We ran LAK on r2SCAN geometries on an In atom (bonded to 6 O; 2.61 Å from the defect) at interstitial H (charge +1; as a hydroxyl; nearest metals Zn at 2.3 Å, Ga at 2.4 Å, Zn at 2.4 Å, In at 2.6 Å and Zn at 2.7 Å) in amorphous InGaZnO4 quenched at 3 K/ps (remark: such values missed their lab check, which had only other elements; a learned potential made the glass) and found that its ¹¹⁵In C_Q is -86 MHz.
When an In atom (bonded to 6 O; 2.75 Å from the defect) at interstitial H (charge +1; as a hydroxyl; nearest metals Zn at 2.3 Å, In at 2.5 Å, Zn at 2.6 Å, In at 2.6 Å and In at 2.8 Å) in amorphous oxide with a metal composition of In:Ga:Zn = 2:2:1 is calculated with r2SCAN (remark: such values missed their lab check, which had only other elements; a learned potential made the glass), the ¹¹⁵In C_Q is -189 MHz and the η (EFG) is 0.84.
When an In atom (bonded to 6 O at 2.09 to 2.28 Å) in amorphous oxide with a metal composition of In:Ga:Zn = 4:2:3 (quenched sample no. 5, free of defects) is calculated with HSE06 on r2SCAN geometries (remark: such values missed their lab check, which had only other elements; a learned potential made the glass), the ¹¹⁵In C_Q is 181 MHz.
When an In atom (bonded to 6 O at 2.09 to 2.40 Å) in a-InGaO (In:Ga = 3:1) (quenched sample no. 1, free of defects) is calculated with r2SCAN with semicore states (remark: such values missed their lab check, which had only other elements; a learned potential made the glass), the ¹¹⁵In C_Q is 168 MHz.